a-In-Zn-O (cation ratio In:Zn = 1:3), In atom (bonded to 6 O; 3.52 Å from the defect) at an O vacancy (charge 0; the missing O was bonded to 2 In and 1 Zn; nearest metals Zn at 1.2 Å, In at 1.9 Å, In at 2.1 Å, Zn at 3.2 Å and Zn at 3.4 Å) by r²SCAN (remark: such values missed their lab check, which had only other elements; a learned potential made the glass; the sign means little, as η is near 1) => C_Q (e²qQ/h) of ¹¹⁵In 77 MHz, asymmetry parameter η of the electric field gradient tensor 0.92
amorphous In-Ga-Zn oxide (In:Ga:Zn = 3:2:1), In atom (bonded to 5 O; 3.42 Å from the defect) at interstitial H (charge +1; as a hydroxyl; nearest metals Ga at 2.4 Å, Zn at 2.7 Å, In at 2.7 Å, Ga at 2.8 Å and In at 3.2 Å) by HSE06 on r2SCAN geometries (remark: such values missed their lab check, which had only other elements; a learned potential made the glass) => C_Q (e²qQ/h) of ¹¹⁵In -315 MHz
a-In-Ga-O (cation ratio In:Ga = 2:1), In atom (neighbours O at 2.09, 2.14, 2.17, 2.20 and 2.36 Å; H at 1.95 Å; nearest metal Ga at 3.06 Å; 1.95 Å from the defect) at an O vacancy holding one H (charge +1; as H on metal; the missing O was bonded to 4 In; nearest metals In at 2.2 Å, In at 2.2 Å, In at 2.5 Å, In at 2.6 Å and Ga at 3.6 Å) by HSE06 on r2SCAN geometries (remark: such values missed their lab check, which had only other elements; a learned potential made the glass) => C_Q (e²qQ/h) of ¹¹⁵In 92 MHz, asymmetry parameter η of the electric field gradient tensor 0.50
a-In-Zn-O (cation ratio In:Zn = 5:1), In atom (bonded to 6 O; 3.60 Å from the defect) at an O vacancy (charge +2; the missing O was bonded to 3 In; nearest metals In at 2.3 Å, In at 2.5 Å, In at 3.2 Å, In at 3.6 Å and In at 3.7 Å) by HSE06 on r2SCAN geometries (remark: such values missed their lab check, which had only other elements; a learned potential made the glass; includes a lasting rearrangement of the glass) => C_Q (e²qQ/h) of ¹¹⁵In 144 MHz